First-principles data

We ran r2SCAN+rVV10 on a-SiO0.8N0.8 (remark: a learned potential made the glass) and found that its gravimetric density is 2.691 g/cm3, its Young's modulus (Y) is 160 GPa, its mean number of nearest neighbours around a cation is 3.98, its average distance between bonded atoms is 1.690 Å and its energy of formation is -1.89 eV atom⁻¹.
We ran r2SCAN+rVV10 on amorphous Al64Y19La17 oxynitride with 50% N (remark: a learned potential made the glass) and found that its gravimetric density is 4.290 g/cm3, its Young's modulus (Y) is 139 GPa, its mean number of nearest neighbours around a cation is 4.79, its average distance between bonded atoms is 2.120 Å and its energy of formation is -2.41 eV atom⁻¹.
We ran r2SCAN+rVV10 on amorphous La85Al9Si6 oxynitride with 18% N (remark: a learned potential made the glass) and found that its gravimetric density is 6.001 g/cm3, its Young's modulus (Y) is 80.7 GPa, its mean number of nearest neighbours around a cation is 5.91, its average distance between bonded atoms is 2.401 Å and its energy of formation is -3.19 eV atom⁻¹.
We ran r2SCAN+rVV10 on amorphous Ta62Hf38 oxide (remark: a learned potential made the glass) and found that its gravimetric density is 8.111 g/cm3, its Young's modulus (Y) is 105 GPa, its mean number of nearest neighbours around a cation is 5.91, its average distance between bonded atoms is 2.020 Å and its energy of formation is -3.25 eV atom⁻¹.
When a-SiO2–GeO2–Al2O3–CaO (57.6 mol% SiO2, 22.8 mol% GeO2, 8.7 mol% Al2O3, 10.9 mol% CaO) is calculated with r2SCAN+rVV10 (remark: a learned potential made the glass), the gravimetric density is 2.760 g/cm3, the Young's modulus (Y) is 65.9 GPa, the mean number of nearest neighbours around a cation is 4.30, the average distance between bonded atoms is 1.794 Å and the energy of formation is -2.75 eV atom⁻¹.
We ran a learned potential on amorphous Si76La15Al9 oxynitride with 21% N and found that its specific mass is 3.173 g/cm3, its total atomic number density is 72.57 atoms/nm³ and its mean cation co-ordination number is 4.44.
When amorphous Ni69La16Hf15 is calculated with r2SCAN (remark: a learned potential made the glass), the gravimetric density is 9.464 g/cm3, the average distance between bonded atoms is 2.751 Å and the energy of formation is -0.256 eV atom⁻¹.
We ran r2SCAN+rVV10 on amorphous Hf62Zr38 oxynitride with 47% N (remark: a learned potential made the glass) and found that its gravimetric density is 8.343 g/cm3, its Young's modulus (Y) is 160 GPa, its mean number of nearest neighbours around a cation is 5.95, its average distance between bonded atoms is 2.146 Å and its energy of formation is -2.72 eV atom⁻¹.
We ran r2SCAN+rVV10 on amorphous In63Sn27Zn10 oxide (remark: a learned potential made the glass) and found that its gravimetric density is 6.702 g/cm3, its Young's modulus (Y) is 108 GPa, its mean number of nearest neighbours around a cation is 5.62, its average distance between bonded atoms is 2.121 Å and its energy of formation is -1.76 eV atom⁻¹.
When a-ZrO2–Ta2O5–GeO2–TeO2 (42.4 mol% ZrO2, 17.6 mol% Ta2O5, 25.9 mol% GeO2, 14.1 mol% TeO2) is calculated with r2SCAN+rVV10 (remark: a learned potential made the glass), the gravimetric density is 5.884 g/cm3, the Young's modulus (Y) is 91.8 GPa, the mean number of nearest neighbours around a cation is 5.47, the average distance between bonded atoms is 2.004 Å and the energy of formation is -2.75 eV atom⁻¹.
When a-Ge18As42Te40 (at.%) is calculated with a learned potential, the specific mass is 5.080 g/cm3, the total atomic number density is 32.01 atoms/nm³ and the ⟨r⟩ is 2.844.
We ran r2SCAN+rVV10 on a-In5Ge23Te72 (at.%) (remark: a learned potential made the glass) and found that its gravimetric density is 5.450 g/cm3, its Young's modulus (Y) is 19.7 GPa, its ⟨CN⟩ is 2.72, its average distance between bonded atoms is 2.719 Å and its energy of formation is 0.0192 eV atom⁻¹.
When a-In12Se88 (at.%) is calculated with r2SCAN+rVV10 (remark: a learned potential made the glass), the gravimetric density is 4.558 g/cm3, the Young's modulus (Y) is 15.4 GPa, the average distance between bonded atoms is 2.504 Å and the energy of formation is -0.0825 eV atom⁻¹.
When a-SnO2–In2O3–Al2O3–Ga2O3 (82.4 mol% SnO2, 10.6 mol% In2O3, 3.5 mol% Al2O3, 3.5 mol% Ga2O3) is calculated with r2SCAN+rVV10 (remark: a learned potential made the glass), the gravimetric density is 6.418 g/cm3, the Young's modulus (Y) is 120 GPa, the mean number of nearest neighbours around a cation is 5.70, the average distance between bonded atoms is 2.063 Å and the energy of formation is -1.84 eV atom⁻¹.
We ran r2SCAN+rVV10 on a-HfO2-TiO2 (molar ratio 79:21) (remark: a learned potential made the glass) and found that its gravimetric density is 8.375 g/cm3, its Young's modulus (Y) is 152 GPa, its mean number of nearest neighbours around a cation is 6.26, its average distance between bonded atoms is 2.073 Å and its energy of formation is -3.64 eV atom⁻¹.
When a-Al2O3–La2O3–HfO2 (53.8 mol% Al2O3, 17.1 mol% La2O3, 29.1 mol% HfO2) is calculated with r2SCAN+rVV10 (remark: a learned potential made the glass), the gravimetric density is 5.185 g/cm3, the Young's modulus (Y) is 126 GPa, the mean number of nearest neighbours around a cation is 5.34, the average distance between bonded atoms is 2.051 Å and the energy of formation is -3.44 eV atom⁻¹.
When amorphous Fe44B29Co27 is calculated with r2SCAN (remark: a learned potential made the glass), the gravimetric density is 7.523 g/cm3, the ⟨CN⟩ is 12.1, the average distance between bonded atoms is 2.395 Å and the energy of formation is -0.0282 eV atom⁻¹.
When Co63B19P18 metallic glass (at.%) is calculated with r2SCAN (remark: a learned potential made the glass), the gravimetric density is 7.550 g/cm3, the ⟨CN⟩ is 11.2, the average distance between bonded atoms is 2.365 Å and the energy of formation is -0.141 eV atom⁻¹.
We ran r2SCAN+rVV10 on a-Ge32Si16Te52 (at.%) (remark: a learned potential made the glass) and found that its gravimetric density is 5.012 g/cm3, its Young's modulus (Y) is 28.3 GPa, its ⟨CN⟩ is 2.96, its average distance between bonded atoms is 2.617 Å and its energy of formation is 0.0582 eV atom⁻¹.
When a-ZrO2–La2O3 (82.4 mol% ZrO2, 17.6 mol% La2O3) is calculated with r2SCAN+rVV10 (remark: a learned potential made the glass), the gravimetric density is 5.738 g/cm3, the Young's modulus (Y) is 117 GPa, the mean number of nearest neighbours around a cation is 6.61, the average distance between bonded atoms is 2.246 Å and the energy of formation is -3.71 eV atom⁻¹.
When a-La2O3–HfO2–ZrO2 (46 mol% La2O3, 30.7 mol% HfO2, 23.4 mol% ZrO2) is calculated with r2SCAN+rVV10 (remark: a learned potential made the glass), the gravimetric density is 6.753 g/cm3, the Young's modulus (Y) is 99.1 GPa, the mean number of nearest neighbours around a cation is 6.54, the average distance between bonded atoms is 2.354 Å and the energy of formation is -3.73 eV atom⁻¹.
We ran r2SCAN+rVV10 on amorphous Si69Zr16Al15 oxide (remark: a learned potential made the glass) and found that its gravimetric density is 2.841 g/cm3, its Young's modulus (Y) is 79.5 GPa, its mean number of nearest neighbours around a cation is 4.26, its average distance between bonded atoms is 1.733 Å and its energy of formation is -3.08 eV atom⁻¹.
We ran r2SCAN+rVV10 on a-In14Sb5Te81 (at.%) (remark: a learned potential made the glass) and found that its gravimetric density is 5.849 g/cm3, its Young's modulus (Y) is 20.8 GPa, its ⟨CN⟩ is 2.73, its average distance between bonded atoms is 2.873 Å and its energy of formation is -0.0451 eV atom⁻¹.
When amorphous Ge31Sb29S25Te15 is calculated with r2SCAN+rVV10 (remark: a learned potential made the glass), the gravimetric density is 4.992 g/cm3, the Young's modulus (Y) is 31.3 GPa, the ⟨CN⟩ is 2.97, the average distance between bonded atoms is 2.598 Å and the energy of formation is -0.0300 eV atom⁻¹.
When a-Hf0.5Y0.5O1.38N0.24 is calculated with r2SCAN+rVV10 (remark: a learned potential made the glass), the gravimetric density is 7.343 g/cm3, the Young's modulus (Y) is 134 GPa, the mean number of nearest neighbours around a cation is 6.03, the average distance between bonded atoms is 2.200 Å and the energy of formation is -3.46 eV atom⁻¹.
We ran r2SCAN+rVV10 on a-In2O3–Ga2O3–SiO2 (41.8 mol% In2O3, 22.1 mol% Ga2O3, 36.1 mol% SiO2) (remark: a learned potential made the glass) and found that its gravimetric density is 5.392 g/cm3, its Young's modulus (Y) is 94.3 GPa, its mean number of nearest neighbours around a cation is 4.94, its average distance between bonded atoms is 1.993 Å and its energy of formation is -2.13 eV atom⁻¹.
We ran r2SCAN+rVV10 on a-Ge30Si16Se27S27 (at.%) (remark: a learned potential made the glass) and found that its gravimetric density is 3.562 g/cm3, its Young's modulus (Y) is 26.1 GPa, its ⟨CN⟩ is 2.91, its average distance between bonded atoms is 2.353 Å and its energy of formation is -0.296 eV atom⁻¹.
When a-ZnO-Ga2O3-In2O3 (molar ratio 72.6:17.2:10.2) is calculated with r2SCAN+rVV10 (remark: a learned potential made the glass), the gravimetric density is 5.765 g/cm3, the Young's modulus (Y) is 100 GPa, the mean number of nearest neighbours around a cation is 4.52, the average distance between bonded atoms is 1.991 Å and the energy of formation is -1.72 eV atom⁻¹.
We ran r2SCAN on Fe38Co36Nb12B14 metallic glass (at.%) (remark: a learned potential made the glass) and found that its gravimetric density is 8.070 g/cm3, its ⟨CN⟩ is 12.3, its average distance between bonded atoms is 2.529 Å and its energy of formation is 0.0274 eV atom⁻¹.
We ran r2SCAN+rVV10 on a-ZnO–SnO2–WO3 (47 mol% ZnO, 33 mol% SnO2, 20 mol% WO3) (remark: a learned potential made the glass) and found that its gravimetric density is 6.257 g/cm3, its Young's modulus (Y) is 82.7 GPa, its mean number of nearest neighbours around a cation is 4.99, its average distance between bonded atoms is 1.981 Å and its energy of formation is -1.83 eV atom⁻¹.
When amorphous Fe78B12Si10 is calculated with r2SCAN (remark: a learned potential made the glass), the gravimetric density is 7.117 g/cm3, the ⟨CN⟩ is 12.2, the average distance between bonded atoms is 2.516 Å and the energy of formation is -0.00511 eV atom⁻¹.
We ran r2SCAN+rVV10 on a-Al0.55Si0.45O1.09N0.42 (remark: a learned potential made the glass) and found that its gravimetric density is 2.928 g/cm3, its Young's modulus (Y) is 157 GPa, its mean number of nearest neighbours around a cation is 4.22, its average distance between bonded atoms is 1.767 Å and its energy of formation is -2.50 eV atom⁻¹.